DFT results

* Si$_4$C$_3$Ge (Pmc2$_1$): DFT-HSE06 a 6.601 Å, b lattice parameter 5.631 Å, unit-cell edge length c 5.340 Å, density 3.697 g/cc, mean NN distance 1.958 Å, shortest nearest-neighbor distance 1.898 Å
* TiTa$_3$V$_8$ (P3m1), Va$_\text{V}^{0}$ center (site 2 of 4), pure-element reservoirs, 36-atom supercell: r²SCAN+SOC E$_{form}$ 2.28 eV
* L12 YTl$_3$, V$_\text{Y}^{0}$ center, 32-atom cell, Tl-rich growth conditions: DFT-r2SCAN E$_{form}$ 0.88 eV
* Ba$_2$CdBi$_2$ (Cmc2$_1$), V$_\text{Ba}^{0}$ center (7-fold site), pure-element reservoirs, 30-atom supercell: r²SCAN+D3(BJ) E$_{form}$ 4.14 eV
* LaBS$_3$ (P2$_1$/m), (100)-oriented surface, t$_{film}$ = 5.0 Å: DFT-HSE06 surface energy γ 0.15 J/m²
* TaSnS$_3$Se (P3m1), V$_\text{Se}^{0}$ center, pure-element reservoirs, 24-atom supercell: r²SCAN+D3(BJ) E$_{form}$ 2.51 eV
* Y$_2$BiTe (R$\bar{3}$m): AM05 density of states within about 0.2 eV of the Fermi energy 0.431 states/eV per atom, average v$_F$ 6.307 10⁵ m/s
* Zr$_3$PdZn$_2$ (P4/mmm): PET-OMat-S (machine-learned potential) ΔH$_f$ -0.39 eV per atom
* Ti$_4$AuGaC$_2$ (P$\bar{6}$m2): MACE-MPA-0 (machine-learned potential) lowest optical phonon frequency at Γ (imaginary shown as negative) 60.87 1/cm
* AlPtPd2 (C2/m): PET-OMAD-S (machine-learned potential) mean atomic volume 14.3 Å³/atom
* MnSnSe$_4$, V$_\text{Se}^{0}$ center (next to 1 Mn and 2 Sn) in a sheet, 36-atom supercell: DFT-HSE06 density of states within about 0.4 eV of the Fermi energy 0.148 states/eV per atom, spin polarization ratio near the Fermi energy 29.09 %, highest spin moment of any atom 3.793 Bohr magnetons
* Ti$_4$N (Pm$\bar{3}$m), V$_\text{N}^{0}$ center, 35-atom supercell: r²SCAN+D3(BJ)-ATM density of states within about 0.4 eV of the Fermi energy 0.969 states/eV per atom